HSE06//r2SCAN+rVV10 gives an initially uncovered monoclinic-phase HfO₂ (1̄11) facet following adsorption of 5.3 HF per square nanometre (cell area 1.31 nm²) (remark: a rebuilt layer, which a real surface needn't reach) a shift of the vacuum level from the unmodified surface (against the potential deep in the slab) of 0.03 eV.

HSE06//r2SCAN+rVV10 gives NH₂/NH-bearing a-Si₃N₄ in a rearranged geometry after 1.7 NH₂ → Br substitutions per nm² (cell area 1.16 nm²) (remark: one patch of a glass that a learned potential made) a shift of the vacuum level from the unmodified surface (against the potential deep in the slab) of 0.62 eV.

r2SCAN+rVV10 predicts that Si(110):H with one H on every top-layer Si atom, after uptake of 1.6 HF per nm² (cell area 1.25 nm²) (remark: a rebuilt layer, which a real surface needn't reach; this method missed its lab check on level shifts) has a shift of the vacuum level from the unmodified surface (against the potential deep in the slab) of 0.37 eV.

RPBE//r2SCAN+rVV10 gives SiO₂(0001) (α-quartz, initially bare, Si-O-Si terminated) after O → 2 F substitution at 2.8 sites/nm² (cell area 1.44 nm²) (remark: a rebuilt layer, which a real surface needn't reach) a shift of the vacuum level from the unmodified surface (against the potential deep in the slab) of 0.38 eV.

r2SCAN+rVV10 gives a restructured surface of fluorine-containing amorphous Al₂O₃ following uptake of 5.4 HF per nm² (cell area 1.11 nm²) (remark: a rebuilt layer, which a real surface needn't reach; one patch of a glass that a learned potential made) a shift of the vacuum level from the unmodified surface (against the potential deep in the slab) of -0.83 eV.

rev-vdW-DF2//r2SCAN+rVV10 gives hydroxyl-terminated bixbyite In₂O₃(111) (3.4 bridging OH nm⁻²) with an additional 2.3 HF nm⁻² adsorbed (cell area 1.78 nm²) (remark: a rebuilt layer, which a real surface needn't reach) a shift of the vacuum level from the unmodified surface (against the potential deep in the slab) of 1.10 eV.

RPBE//r2SCAN+rVV10 predicts that AlN(10-10), with one OH on each top Al and one H on each top N, after adsorbing 2.2 HF per nm² (0.93 nm² cell) (remark: a rebuilt layer, which a real surface needn't reach; the starting surface has a lower form) has a shift of the vacuum level from the unmodified surface (against the potential deep in the slab) of -0.85 eV.